Calculated properties

| compound | system | theory | remark | result |
|---|---|---|---|---|
| B in place of one Si atom in the top plane of the Ni/Si-terminated NiSi(010) surface | axes b < a < c | r2SCAN+rVV10 on rescaled rev-vdW-DF2 geometries | the same calculation in rev-vdW-DF2 missed its lab check on pure metals; run without spin, though it may be magnetic | substitution energy (B taken from gaseous BH3 minus 3/2 H2, Si returned to solid Si) -0.13 eV; segregation energy (from the like site 5.0 Å deep, negative if this site is favored) -0.33 eV |
| N in place of one Si atom 5.6 Å below the Si-terminated ZrSi2(021) surface | axes c < a < b | RPBE on rescaled rev-vdW-DF2 geometries | the same calculation in rev-vdW-DF2 missed its lab check on pure metals | substitution energy (N taken from gaseous NH3 minus 3/2 H2, Si returned to solid Si) 2.72 eV |
| B_Si in C54-TiSi₂(131) (Si/Ti termination, site depth 0.5 Å) | a < b < c setting | BEEF-vdW on rescaled rev-vdW-DF2 geometries | the same calculation in rev-vdW-DF2 missed its lab check on pure metals; a host atom moved far off its site | substitution energy (B taken from gaseous BH3 minus 3/2 H2, Si returned to solid Si) -0.17 eV; segregation energy (from the like site 4.6 Å deep, negative if this site is favored) -0.95 eV |
| S_Ru in Ru(101̄0) (site depth 0.7 Å) | S moves off-site on relaxation | rev-vdW-DF2 | this method missed its lab check on pure metals | substitution energy (S taken from gaseous H2S minus H2, Ru returned to solid Ru) -1.30 eV; segregation energy (from the like site 4.6 Å deep, negative if this site is favored) -3.17 eV |
| W in place of one Ti atom 2.2 Å below the TiN(100) surface | - | r2SCAN+rVV10 on rescaled rev-vdW-DF2 geometries | the same calculation in rev-vdW-DF2 missed its lab check on pure metals | substitution energy (W taken from solid W, Ti returned to solid Ti) 3.74 eV; segregation energy (from the like site 4.2 Å deep, negative if this site is favored) -0.20 eV |
| Ag_Cu in Cu(100) (site depth 5.4 Å) | - | RPBE on rescaled rev-vdW-DF2 geometries | the same calculation in rev-vdW-DF2 missed its lab check on pure metals | substitution energy (Ag taken from solid Ag, Cu returned to solid Cu) 0.41 eV |
| substitutional Zn at a lattice site 4.0 Å below the stepped Mo(321) surface | - | BEEF-vdW on rescaled rev-vdW-DF2 geometries | the same calculation in rev-vdW-DF2 missed its lab check on pure metals | substitution energy (Zn taken from solid Zn, Mo returned to solid Mo) 0.55 eV |
| Al in place of one Nb atom in the top plane of the Nb(110) surface | - | r2SCAN+rVV10 on rescaled rev-vdW-DF2 geometries | the same calculation in rev-vdW-DF2 missed its lab check on pure metals | substitution energy (Al taken from solid Al, Nb returned to solid Nb) -1.09 eV; segregation energy (from the like site 4.6 Å deep, negative if this site is favored) -0.26 eV |
| Ru in place of one Ir atom in the top plane of the stepped Ir(211) surface | - | BEEF-vdW on rescaled rev-vdW-DF2 geometries | the same calculation in rev-vdW-DF2 missed its lab check on pure metals | substitution energy (Ru taken from solid Ru, Ir returned to solid Ir) 0.13 eV; segregation energy (from the like site 4.6 Å deep, negative if this site is favored) 0.29 eV |
| W_Ti in Ti(0001) (site depth 2.2 Å) | - | r2SCAN+rVV10 on rescaled rev-vdW-DF2 geometries | the same calculation in rev-vdW-DF2 missed its lab check on pure metals; magnetic, but relaxed without spin | substitution energy (W taken from solid W, Ti returned to solid Ti) 0.67 eV |
| Ni in place of one Mo atom 2.4 Å below the Si-terminated Mo3Si(110) surface | - | rev-vdW-DF2 | this method missed its lab check on pure metals | substitution energy (Ni taken from ferromagnetic solid Ni, Mo returned to solid Mo) 0.66 eV; segregation energy (from the like site 4.1 Å deep, negative if this site is favored) -0.45 eV |
| Al in place of one Si atom in the top plane of the Si-terminated NiSi2(111) surface | - | BEEF-vdW on rescaled rev-vdW-DF2 geometries | the same calculation in rev-vdW-DF2 missed its lab check on pure metals | substitution energy (Al taken from solid Al, Si returned to solid Si) -0.26 eV; segregation energy (from the like site 4.6 Å deep, negative if this site is favored) 0.52 eV |
| Hf_Al in Al(111) (site depth 4.7 Å) | - | BEEF-vdW on rescaled rev-vdW-DF2 geometries | the same calculation in rev-vdW-DF2 missed its lab check on pure metals | substitution energy (Hf taken from solid Hf, Al returned to solid Al) -1.08 eV |
| (112) slab of tetragonal WSi₂ with one Ge atom substituted at the W site 3.1 Å below its Si-terminated surface | - | rev-vdW-DF2 | this method missed its lab check on pure metals; metastable, as a structure with a displaced host atom lies lower | substitution energy (Ge taken from solid Ge, W returned to solid W) 3.23 eV; segregation energy (from the like site 5.1 Å deep, negative if this site is favored) -0.68 eV |
| Re at an Ta site in a-Ta₄N₅ | mean value over the sites sampled | PBEsol on r2SCAN geometries | not checked against measurements; a learned potential made the glass | substitution energy (against bulk Re and bulk Ta) 2.55 eV |
| Ge_Rh in RhAl(110) (Al/Rh-terminated, site depth 2.3 Å) | - | rev-vdW-DF2 | this method missed its lab check on pure metals; metastable, as a structure with a displaced host atom lies lower | substitution energy (Ge taken from solid Ge, Rh returned to solid Rh) 2.75 eV; segregation energy (from the like site 4.3 Å deep, negative if this site is favored) -0.89 eV |
| Si_Co in CoAl(110) (Al/Co-terminated, site depth 2.1 Å) | - | BEEF-vdW on rescaled rev-vdW-DF2 geometries | the same calculation in rev-vdW-DF2 missed its lab check on pure metals; metastable, as a structure with a displaced host atom lies lower | substitution energy (Si taken from solid Si, Co returned to ferromagnetic solid Co) 1.28 eV; segregation energy (from the like site 4.1 Å deep, negative if this site is favored) -0.88 eV |
| Ag_Ni in NiAl(110) (Al/Ni-terminated, site depth 4.2 Å) | - | rev-vdW-DF2 | this method missed its lab check on pure metals | substitution energy (Ag taken from solid Ag, Ni returned to ferromagnetic solid Ni) 1.71 eV |
| Ru in place of one Si atom 2.1 Å below the Ru/Si-terminated CsCl-type RuSi(110) surface | - | rev-vdW-DF2 | this method missed its lab check on pure metals | substitution energy (Ru taken from solid Ru, Si returned to solid Si) 2.57 eV; segregation energy (from the like site 4.2 Å deep, negative if this site is favored) -0.33 eV |
| Mo in place of one Rh atom 2.2 Å below the Rh(111) surface | - | RPBE on rescaled rev-vdW-DF2 geometries | the same calculation in rev-vdW-DF2 missed its lab check on pure metals | substitution energy (Mo taken from solid Mo, Rh returned to solid Rh) -1.42 eV; segregation energy (from the like site 4.3 Å deep, negative if this site is favored) -0.44 eV |
| MoSi₂(112) (tetragonal, Si termination) with W on one top-plane Si site | - | rev-vdW-DF2 | this method missed its lab check on pure metals | substitution energy (W taken from solid W, Si returned to solid Si) 2.67 eV; segregation energy (from the like site 4.4 Å deep, negative if this site is favored) 0.20 eV |
| Ag at an Ta site in a-Ta₄₀W₃₅Si₂₅ | mean value over the sites sampled | r²SCAN | not checked against measurements; a learned potential made the glass; only 2 sites gave a value | substitution energy (against bulk Ag and bulk Ta) 1.90 eV |
| Sn_Si in TaSi₂(101̄2) (Si termination, depth 1.9 Å) | - | rev-vdW-DF2 | this method missed its lab check on pure metals | substitution energy (Sn taken from solid α-Sn, Si returned to solid Si) 1.74 eV; segregation energy (from the like site 4.2 Å deep, negative if this site is favored) 0.09 eV |
| substitutional Mo at a top-layer Al site of the Al-terminated Al₃Ti(110) surface | - | rev-vdW-DF2 | this method missed its lab check on pure metals | substitution energy (Mo taken from solid Mo, Al returned to solid Al) 1.99 eV; segregation energy (from the like site 5.4 Å deep, negative if this site is favored) 0.71 eV |